Simulation summary

Task: estimate the PBE result for LaGaO3 [Imma].
Answer: crystallographic density D_x 7.019 g/cm^3, average nearest-neighbor distance 2.079 Å, cell length a 5.535 Å, cell length b 7.849 Å, c-axis lattice parameter 5.589 Å and shortest distance between gallium and a neighbouring atom 1.999 Å
In experiments on LaGaO3 (perovskite, Pnma), the density is 7.208 g/cm³ (from unit-cell volume).

Q: What does Tersoff (force field) give for 14H-SiC [No. 156] ((0001) biaxial strain, ε = +1.6%)?
A: The strain energy per atom is 9.470 meV/atom and the avg. in-plane stress (+ = tension) is 9.107 GPa.

Task: estimate the PET-MAD-S 1.6 (machine-learned potential) result for Cu3Ni [I4/mmm] (+2% uniaxial strain along [100], other dimensions held).
Answer: strain energy per atom 2.771 meV/atom and axial stress under uniaxial loading (tensile positive) 3.909 GPa

Q: What does PBE give for In3AlGaP5 [Cm] (on the lattice of In3AlGaAs5)?
A: The calculated bandgap is 0.56 eV.

Q: What does PBEsol give for GeSi5N8 [No. 6]?
A: The V/N is 10.8 Å³ per atom.

Q: What does HSE03 give for Na3PS2Se2 [Fmm2]?
A: The calculated bandgap is 2.36 eV.

Q: What does EAM (force field) give for CoAg3 [P-6m2]?
A: The V/N is 15.7 Å³ per atom.

Task: estimate the PBE result for the Nb-W-Co compound NbWCo4 [No. 216] (remark: doubtful: it includes the strain energy of another functional's geometry).
Answer: E_form -0.04 eV/atom